Computed values

PBEsol run on Zr3VN4 in R-3m, Ti-for-vanadium substitution, sublattice concentration 1/4 finished: unit-cell parameter a = 3.159 angstrom, unit-cell parameter c = 30.58 angstrom, average distance from the dopant site to its 6 nearest neighbors = 2.138 angstrom, relative change in volume per atom = 0.569 %
r2SCAN run on VRh in P4/mmm, (110) surface, 21.0 Å film finished: γ_surf = 2.8 J m-2
r2SCAN run on SrSb2O6 in C2/m finished: average electron effective mass = 0.42 m_0
r2SCAN+rVV10 run on Ga4AlSb5 in Cm, neutral Ga vacancy (site 2 of 4), supercell size: 30 atoms, reference: pure elements (remark: doubtful: it includes the strain energy of another functional's geometry) finished: ΔEf = 2.3 eV
LDA run on Ag3SiF7 in Cm, Sb-for-Si substitution, sublattice concentration 1/4 finished: theoretical widest band gap in the vicinity of the Fermi level = 0.488 eV, theoretical HOMO-LUMO gap = 0.000 eV
PBEsol run on GeSe2 in I-42d, C-for-Ge substitution, sublattice concentration 1/10 finished: ΔE_sub = 3.0 eV
PBEsol+D3(BJ)-ATM run on KNa2P in Pmmn, (010) surface, 16.0 Å film finished: theoretical min. direct gap = 0.516 eV
PBEsol run on IrO2 in Pa-3, C substituting for O, 1 in 16 finished: density of electronic states g(E) within roughly 0.4 eV on either side of the Fermi level = 0.567 states/eV per atom
r2SCAN+D3(BJ) run on Sc5C(11-20) slab in R-3m, 6.5 Å slab finished: workfunction = 3.0 eV
r2SCAN+rVV10 run on Y3Rh2NiIn3(10-10) slab in P-62m, 19.3 Å slab finished: density of electronic states g(E) within roughly 0.2 eV on either side of the Fermi level = 0.622 states/eV per atom
PBEsol run on Cu3Sn in P63/mmc, Ge substituting for Sn, 1 in 6 finished: ΔE_sub = 0.1 eV
PBEsol run on Sc4RhNi2 in R-3m, neutral Ni interstitial, 28-atom cell, from the pure elements finished: ΔEf = -1.2 eV